CoCl₃ [R3̄], isolated sheet, 1 layer by HSE12s => ionization potential 8.52 eV
Sn₂PtSe₆ [R3̄], isolated sheet, 1 layer by HSEsol => ionization potential 6.64 eV
GaAl₄N₅(001) surface [Immm], 14.4 Å film by DFT (r2SCAN) => ionization potential 4.74 eV
Cd₂STe(100) surface [Pmn2₁], 6.5 Å film by BLYP+D3 => ionization potential 5.24 eV
Ba₄N₂HBr(112̄0) surface [R3̄m], 10.0 Å film by DFT (PBEsol) => ionization potential 2.30 eV
In2Sb4Te9 [Cm], sheet, 1 layer by r2SCAN+D3(BJ) (remark: doubtful) => ionization potential 5.28 eV
RbZnInAs₂(100) surface [C2/m], 20.2 Å film by HISS => ionization potential 4.18 eV
AgInTe₂(010) surface [Pna2₁], 4.5 Å film by N12-SX => ionization potential 5.70 eV
AlBN₂(100) surface [P4̄m2], 12.6 Å film by DFT-LDA => ionization potential 5.88 eV
Cs2Al2P2S [C2/m], (010) surface, 9.9 Å film by WC => ionization potential 3.64 eV
Mo₂SSeTe₂ [Cm], isolated sheet, 3 layers by rVV10 (remark: doubtful) => ionization potential 5.14 eV
As₂O₃, substitutional germanium impurity at the arsenic site (site 2 of 2) in a sheet, 1 in 8 by DFT-LDA => ionization potential 5.73 eV
SrB2C2 [I4/mcm], (101) surface, 8.9 Å film by GAM => ionization potential 3.38 eV
Ca4FeO5 [I4/m], (100) surface, 14.7 Å film by hybrid DFT (HSE06) => ionization potential 3.03 eV
KBH₄(001) surface [P4₂/nmc], 9.8 Å film by DFT (r2SCAN) => ionization potential 6.95 eV
KMnF₄(010) surface [P2₁/c], 11.5 Å film by r2SCAN+rVV10 => ionization potential 5.63 eV
MgBe₂Zn₂S₅(112̄0) surface [R3m], 3.7 Å film by r2SCAN+D3(BJ) => ionization potential 6.71 eV
NbVO5 [P4/nmm], (100) surface, 16.9 Å film by PBEsol+U => ionization potential 7.30 eV
Sn₂Te₅(100) surface [C2/m], 11.7 Å film by DFT-LDA => ionization potential 4.78 eV
InGeS3 [P-31m], sheet, 4 layers by r2SCAN+D3(BJ)-ATM => ionization potential 6.42 eV
Sr₂ZnPAs(110) surface [Cmc2₁], 8.2 Å film by DFT (PBEsol) => ionization potential 3.05 eV
CsAuClF₂(100) surface [C2/m], 9.4 Å film by DFT (PBEsol) => ionization potential 5.81 eV
SrSnS₂(100) surface [P2₁/m], 8.4 Å film by DFT (PBEsol) => ionization potential 4.47 eV
MgCd₄O₅(001) surface [I4/m], 6.9 Å film by DFT (PBEsol) => ionization potential 4.94 eV
In2BPAs2 [Imm2], (100) surface, 7.6 Å film by DFT (r2SCAN) => ionization potential 4.53 eV
CaPbO₃(001) surface [Pnma], 8.5 Å film by hybrid DFT (HSE06) => ionization potential 6.84 eV
NaFeGe₂O₆(001) surface [C2/c], 10.5 Å film by hybrid DFT (HSE06) (remark: not the ground state) => ionization potential 7.29 eV
Sr2ZnO2I2 [I4/mmm], sheet, 3 layers by HSE06+D3 => ionization potential 6.17 eV
LiAuP₂(010) surface [C2/m], 4.8 Å film by DFT-LDA => ionization potential 4.74 eV
RbBaBr3 [Pmmn], (100) surface, 4.9 Å film by DFT (r2SCAN) => ionization potential 6.59 eV
CdHg₂STe₂(100) surface [Imm2], 11.2 Å film by rev-vdW-DF2 => ionization potential 5.09 eV
InClBr₂ [P1], isolated sheet, 1 layer by rVV10 => ionization potential 7.49 eV